Formula, System, Method, Remark, Result
monoclinic (P21/c) Hf0.5Zr0.5O2 with La on 3.12% of the cation sites and Ta on 3.12% of the cation sites, "stress-free, one quasi-random Hf15Zr15LaTaO64 cell", r²SCAN+rVV10, -, "mean static relative permittivity at constant strain 19.2; smallest principal value of ε_r^S (static) 15.6; ε_2^S (static, ε_1^S ≤ ε_2^S ≤ ε_3^S, principal values) 20.2; maximum principal value of the clamped static dielectric tensor (constant strain) 21.9"
"vacancy-compensated Sc-doped Pca2₁ Hf0.5Zr0.5O2, Sc on 6.25% of cation sites and vacancies on 1.56% of O sites", "film orientation (001), -2% biaxial strain, Hf15Zr15Sc2O63 simulation cell, one quasi-random structure", DFT-r2SCAN, not checked against measurements, "mean static relative permittivity at constant strain 21.8; through-thickness static dielectric constant at fixed strain 24.2; direction-averaged optical permittivity 4.84; ε_a at fixed strain (static, long axis) 19.0; clamped static relative permittivity along b 22.3; static k value along the polar c axis at fixed strain 24.2"
m-HfO2 (P21/c), "epitaxial constraint: polar phase (101), biaxial strain -3%, orientation chosen by lowest energy for this phase", DFT-PBEsol, not checked against measurements; the monoclinic phase is strongly distorted, "mean static relative permittivity at constant strain 24.3; static permittivity normal to the film (at fixed strain, with its long axis at about 45° to the film's normal, its twofold axis in the film's plane and the normal within its acute angle) 20.1; direction-averaged optical permittivity 4.95; smallest principal value of ε_r^S (static) 16.4; ε_2^S (static, ε_1^S ≤ ε_2^S ≤ ε_3^S, principal values) 21.0; maximum principal value of the clamped static dielectric tensor (constant strain) 35.5"
Ruddlesden-Popper phase Sr3Ti2O7 with 2 La-for-Sr and 2 Na-for-Sr substitutions per 2 formula units, "lowest arrangement found, stress-free, space group Cc, the ideal Ruddlesden-Popper cell's axes a ≤ b, single domain at 0 K and fixed strain", DFT (LDA), "the same calculation in r2SCAN+rVV10 missed its lab check; a very soft mode makes the permittivity uncertain along one axis; the cell is polar, so this may be a frozen ferroelectric's response", average static permittivity ⟨ε_s⟩ 54.6; static dielectric constant along a 73.2; static permittivity in the b direction 73.2; ε_c(0) 17.6
t-phase HfO2 (P42/nmc) with 3.12% Ca (cation-site basis) and 1.56% compensating O vacancies (O-site basis), "in-plane lattice fixed to the polar phase's (001) plane at -2% biaxial strain, most stable orientation of this phase, one Hf31CaO63 special quasirandom structure", DFT-r2SCAN, the same calculation in r2SCAN+rVV10 missed its lab check, "mean static relative permittivity at constant strain 58.5; static permittivity normal to the film at fixed strain, with its fourfold axis in the film's plane 88.8; smallest principal value of ε_r^S (static) 18.5; ε_2^S (static, ε_1^S ≤ ε_2^S ≤ ε_3^S, principal values) 67.8; maximum principal value of the clamped static dielectric tensor (constant strain) 89.2"
superlattice of alternating (111) layers of perovskite SrTiO3 and LaScO3, "1 and 1 cation planes in turn, stress-free, space group Pc, pseudocubic axes a ≤ b ≤ c, single domain at 0 K and fixed strain", DFT (LDA), "the same calculation in r2SCAN+rVV10 missed its lab check; the cell is polar, so this may be a frozen ferroelectric's response; omits the quantum motion that keeps real SrTiO3 non-polar", average static permittivity ⟨ε_s⟩ 39.9; static permittivity ε_⊥ perpendicular to the layers 41.2; static dielectric constant along a 40.5; static permittivity in the b direction 39.6; ε_c(0) 39.6
"O-deficient, Lu-doped monoclinic ZrO2 (P21/c), 12.5% of cation sites holding Lu and 3.12% of O sites empty for charge neutrality", "0 GPa, Zr28Lu4O62 quasirandom supercell, single configuration", DFT-HSE06, -, "mean static relative permittivity at constant strain 18.5; smallest principal value of ε_r^S (static) 16.0; ε_2^S (static, ε_1^S ≤ ε_2^S ≤ ε_3^S, principal values) 19.5; maximum principal value of the clamped static dielectric tensor (constant strain) 20.0"
GdScO3 with the perovskite structure, "(001) film at +3% biaxial strain, space group Cc, pseudocubic axes a ≤ b, single domain at 0 K and fixed strain", DFT-PBEsol, not checked against measurements, average static permittivity ⟨ε_s⟩ 20.4; through-thickness static relative permittivity 18.7; static dielectric constant along a 21.2; static permittivity in the b direction 21.3; ε_c(0) 18.7
rutile TiO2 with 1 Ti replaced by Al and 1 by Ta in a supercell of 8 formula units, "lowest-energy arrangement identified, coherent (110) epitaxial film on SnO2, Cm, a ≤ b in the ideal rutile setting, single-domain constant-strain response at 0 K", r²SCAN+rVV10 with PBEsol's Born charges and ε∞, "this method missed its lab check; functionals give different space groups; for one orientation of the dopants; the cell is polar, so this may be a frozen ferroelectric's response; undoped rutile TiO2 comes out much too soft", average static permittivity ⟨ε_s⟩ 83.6; through-thickness static relative permittivity 76.9; static dielectric constant along a 80.9; static permittivity in the b direction 80.9; ε_c(0) 89.1
"monoclinic (P21/c) Hf0.5Zr0.5O2 with Ga on 6.25% of the cation sites, Sc on 6.25% of the cation sites and compensating vacancies on 3.12% of the O sites", "stress-free, one quasi-random Hf14Zr14Ga2Sc2O62 cell", DFT-HSE06, -, "mean static relative permittivity at constant strain 18.1; smallest principal value of ε_r^S (static) 15.7; ε_2^S (static, ε_1^S ≤ ε_2^S ≤ ε_3^S, principal values) 18.4; maximum principal value of the clamped static dielectric tensor (constant strain) 20.2"
Si-doped monoclinic HfO2 (P21/c) with 6.25% of cation sites substituted, "0 GPa, Hf30Si2O64 quasirandom supercell, single configuration", DFT-HSE06, -, "mean static relative permittivity at constant strain 16.7; smallest principal value of ε_r^S (static) 14.4; ε_2^S (static, ε_1^S ≤ ε_2^S ≤ ε_3^S, principal values) 16.9; maximum principal value of the clamped static dielectric tensor (constant strain) 18.9"
tetragonal (P42/nmc) HfO2 with uncompensated vacancies on 1.56% of the O sites, "clamped to the polar phase's (001) plane at -2% biaxial strain, in its own lowest orientation, Hf32O63 cell", r²SCAN+rVV10, this method missed its lab check; functionals disagree widely, "mean static relative permittivity at constant strain 71.7; out-of-plane static dielectric constant at fixed strain, with the fourfold axis along the film normal 16.7; smallest principal value of ε_r^S (static) 16.7; ε_2^S (static, ε_1^S ≤ ε_2^S ≤ ε_3^S, principal values) 81.6; maximum principal value of the clamped static dielectric tensor (constant strain) 116.7"